Computed values

At the B3LYP-D4/C-PCM with no outer waters level, [Zr(C2H4NO2)(C2H5NO2)(OH)(H2O)3]²⁺ dissolved in water (pentagonal bipyramidal, singlet, ligand bound by 1 amine N and 2 carboxyl O, protonated at amine N; ligand, in any protonation state: glycinate) shows a shortest Zr–O(carboxyl) bond length of 2.120 Å, a maximum bond length d(Zr–O) to the ligand's carboxyl oxygen of 2.171 Å, a zirconium–amine nitrogen bond length of 2.350 Å, a d(Zr–OH) of 1.930 Å, a distance from Zr to the nearest coordinated water oxygen of 2.258 Å and a maximum Zr–O distance to coordinated water of 2.322 Å.